DFT results

According to r2SCAN ΔSCF on r2SCAN+rVV10 geometries, a Cl atom (bonded to Al) of intact adsorbed AlCl3 on clean AlN(10-10) (at a coverage of 1.08/nm²) (remark: its lab check passed, but had no case like this; at best metastable, as a reacted form is lower) has a binding energy E_b of the chlorine 2p3/2 level with respect to the vacuum level of the surface without adsorbates (calibrated to one measured line) of 204.66 eV.

At the HSE06 ΔSCF on r2SCAN+rVV10 geometries level, a Cl atom (bonded to Zr of the surface; accepting 2 H bonds from O) of reacted HCl (split into Cl (on Zr) and H (on O)) on surface-hydroxylated m-ZrO2(-111) (4.5 OH_br/nm²) (at a coverage of 0.75/nm²) (remark: its lab check passed, but had no case like this; other products may be lower) shows a binding energy E_b of the chlorine 2p3/2 level with respect to the vacuum level of the surface without adsorbates (calibrated to one measured line) of 202.88 eV.

At the RPBE ΔSCF on r2SCAN+rVV10 geometries level, a Cl atom (bonded to 3 Ir of the surface) of reacted SiMeCl3 (split into CH3Cl2Si (on Ir) and Cl (on Ir)) on pristine iridium (111) substrate (at a coverage of 0.98/nm²) (remark: its lab check passed, but had no case like this; other products may be lower) shows a Cl 2p3/2 core-level binding energy (CLBE, Fermi-level reference, aligned to one measured peak) of 198.83 eV.

According to HSE06 ΔSCF on r2SCAN+rVV10 geometries, a Cl atom (bonded to Zr, and to Si of the surface; one of 2 alike) of intact adsorbed ZrCl4 on clean (100) surface of silicon with p(2×2) ordering of buckled dimers (at a coverage of 0.85/nm²) (remark: its lab check passed, but had no case like this; partly dissociated, with a bond stretched by over 18%; at best metastable, as a reacted form is lower) has a binding energy E_b of the chlorine 2p3/2 level with respect to the vacuum level of the surface without adsorbates (calibrated to one measured line) of 204.77 eV.

At the PBEsol ΔSCF on r2SCAN+rVV10 geometries level, a Cl atom (bonded to In, and to In of the surface) of intact adsorbed InCl3 on bare amorphous InGaZnO4 substrate (at a coverage of 0.86/nm²) (remark: its lab check passed, but had no case like this; one small patch, and a learned potential made the glass) shows a binding energy E_b of the chlorine 2p3/2 level with respect to the vacuum level of the surface without adsorbates (calibrated to one measured line) of 204.57 eV.

At the RPBE ΔSCF on r2SCAN+rVV10 geometries level, a Cl atom (bonded to B) of intact adsorbed BCl3 on pristine aluminum (111) substrate (at a coverage of 0.91/nm²) (remark: its lab check passed, but had no case like this) shows a Cl 2p3/2 core-level binding energy (CLBE, Fermi-level reference, aligned to one measured peak) of 199.23 eV.

At the r2SCAN ΔSCF on r2SCAN+rVV10 geometries level, a Cl atom (bonded to 3 Mo of the surface; one of 3 alike) of reacted InCl3 (split into In (on Mo) and 3 × Cl (on Mo)) on bare Mo(110) (coverage 0.89 per nm²) (remark: its lab check passed, but had no case like this; other products may be lower) shows a Cl 2p3/2 core-level binding energy (CLBE, Fermi-level reference, aligned to one measured peak) of 199.35 eV.

At the PBEsol ΔSCF on r2SCAN+rVV10 geometries level, a Cl atom (in ClH2Si; bonded to Si) of reacted SiH2Cl2 (split into ClH2Si (on Ge) and Cl (on Ge)) on bare Ge(100), with buckled dimers (p(2×2)) (coverage 0.78 per nm²) (remark: its lab check passed, but had no case like this; other products may be lower) shows a binding energy E_b of the chlorine 2p3/2 level with respect to the vacuum level of the surface without adsorbates (calibrated to one measured line) of 204.30 eV.